Within the study of a defect in HSE06 (with r2SCAN's lattice and size correction), the Hᵢ defect in trigonal CuScS₂ in P3m1, trigonal is found to have a depth of the defect donor level from the conduction band edge (HSE06 hybrid functional) of 0.78 eV, a HSE06 defect acceptor level above the VBM of 1.17 eV, a depth of the deepest CTL from the closest band edge (HSE06 hybrid functional) of 0.78 eV and a HSE06 formation energy of H_i⁺ at the VBM (H₂ gas reference) of 1.02 eV. Within r²SCAN, columbite ferrous niobate is found to have a K_0 of 160 GPa. rhombohedral CsNdTe₂ in R-3m, rhombohedral was studied in DD-RSH-CAM (remark: 4f levels left out), where its calculated bandgap difference (lowest direct − fundamental, DD-RSH-CAM) equals 0.76 eV. Cr3O5 in Cmcm was studied in r2SCAN+rVV10, where its volume per atom equals 10.6 Å³/atom. Within r²SCAN, tetragonal Fe₃Ni₄Zn in P4/mmm, tetragonal is found to have a net spin moment of 1.43 Bohr magnetons per atom. NdThGeTaO8 in I-4 was studied in HSE (remark: 4f levels left out), where its calculated band gap E_g equals 5.89 eV. Within r2SCAN+rVV10, Ba3ScSb3 in Cmce is found to have a density ρ of 4.82 g/cm3, a decomposition energy (negative if stable) of 6 meV per atom and a crystal binding energy relative to isolated atoms of 4.00 eV atom⁻¹. tetragonal Ni₃ZnGaAl in P4mm, tetragonal was studied in r²SCAN, where its volume per atom equals 11.8 Å³/atom. Within PET-MAD, in a cluster expansion on structures that the potential relaxed and DFT didn't, tetragonal SrMg₂Ge₂ in I4/mmm, tetragonal (pair: Ge Mg) is found to have a proportion of antisites at 1000 K predicted by a cluster expansion of machine learning interatomic potential energies of 0.0 % and an energy of ordering from the cluster expansion of a machine-learned force field of 305 meV per atom. Within r²SCAN, cubic ReTcO₆ in Fm-3m, cubic is found to have a K_0 of 249 GPa. orthorhombic CdZnSiO₄ in Pnma, orthorhombic was studied in r²SCAN, where its ΔE_f equals -2.14 eV atom⁻¹. Within r²SCAN, BaTh5N6 in C2/m is found to have a K_0 of 153 GPa. A (0001) slab of hexagonal Tc₃Co in P6₃/mmc, hexagonal was studied in r²SCAN, where its E_vac − E_F equals 4.96 eV. Within optB86b-vdW, trigonal WSeS (tungsten sulfide selenide) in P321, trigonal is found to have an interlayer sliding barrier of 0.14 meV Å⁻² and an interlayer sliding barrier (at the harder gap if there are two) of 0.20 meV Å⁻². A (011) slab of triclinic K₁₅Ga₇Al₈O₂₈(NH₂)F₃ in P1, triclinic was studied in r²SCAN (remark: perhaps lowered by a distortion), where its surface energy equals 0.88 J/m^2. hexagonal Hf₄C₃As in P6₃/mmc, hexagonal was studied in r2SCAN, for its lowest face, where its E_surf equals 1.96 J/m^2 and its work function equals 5.61 eV. Within r²SCAN, triclinic Gd₁₆MnSi₇O₄₀ in P1, triclinic (remark: the magnetic order is undecided) is found to have a net spin moment of 0.05 Bohr magnetons per atom. A (110) slab of orthorhombic Li₂ZnF₄ in Cmmm, orthorhombic was studied in r²SCAN, where its surface energy equals 0.32 J/m^2. Within HSE, monoclinic Mn₁₁CrSe₁₂ in C2/m, monoclinic is found to have a highest magnetic moment on any atom of 4.46 μ_B, a net magnetization of 0.02 T and an energy of the lowest non-ferromagnetic order relative to the ferromagnetic state of -112 meV per magnetic atom. monoclinic MgZnGeSeBrCl₃ in Pm, monoclinic was studied in r²SCAN, where its density ρ equals 3.26 g/cm3, its decomposition energy (negative if stable) equals 28 meV per atom and its crystal binding energy relative to isolated atoms equals 3.15 eV atom⁻¹. A (111) slab of orthorhombic Fe₃Al₄N₅ in C222, orthorhombic was studied in r²SCAN, where its surface energy equals 2.05 J/m^2. monoclinic ordered Sn₀.₁Si₀.₉ in Cc, monoclinic was studied in r²SCAN, where its rigidity modulus equals 62 GPa and its elastic modulus (E) equals 151 GPa. rhombohedral Ba₂BiTaO₆ in R-3, rhombohedral was studied in HSE (remark: with spin-orbit coupling), where its decomposition energy (negative if stable) equals 41 meV per atom. Within r²SCAN, Ba4Ti8As8O3 in P4/mmm is found to have a volume per atom of 21.0 Å³/atom. orthorhombic ScAlSe₃ in Pnma, orthorhombic was studied in r²SCAN, where its density ρ equals 3.89 g/cm3, its decomposition energy (negative if stable) equals -18 meV per atom and its crystal binding energy relative to isolated atoms equals 4.55 eV atom⁻¹. Within r²SCAN, a (10-12) slab of hexagonal ScTiN₂ in P6₃/mmc, hexagonal is found to have a surface energy of 1.98 J/m^2. monoclinic In₃Al₃SiS₈ in C2, monoclinic was studied in r2SCAN+rVV10, where its rigidity modulus equals 16 GPa and its elastic modulus (E) equals 41 GPa. Within r2SCAN+rVV10, trigonal Nb₂SiS₆ in P-3m1, trigonal is found to have a highest magnetic moment on any atom of 0.42 μ_B, a net magnetization of 0.00 T and an energy of the lowest non-ferromagnetic order relative to the ferromagnetic state of -14 meV per magnetic atom. A (112) slab of tetragonal MnCoPtSn in P4₂/mmc, tetragonal was studied in r²SCAN, where its ΔE_O* (r2SCAN) equals 0.00 eV. Within HSE06, as a correction to r2SCAN+rVV10, a (130) slab of orthorhombic LiMgInTe₃ in C222₁, orthorhombic (against: water) is found to have an ionisation energy calculated with HSE06 of 6.12 eV and an E_vac − E_C (HSE06) of 3.53 eV. trigonal Ti₄Cu₁₅O in P-3, trigonal was studied in r²SCAN, where its density ρ equals 7.90 g/cm3, its decomposition energy (negative if stable) equals 104 meV per atom, its crystal binding energy relative to isolated atoms equals 4.24 eV atom⁻¹ and its electronic DOS g(E_F) equals 0.49 per eV per atom. Within r2SCAN+rVV10, monoclinic Si₂O₃Cl₂ in C2, monoclinic is found to have a rigidity modulus of 10 GPa and an elastic modulus (E) of 23 GPa.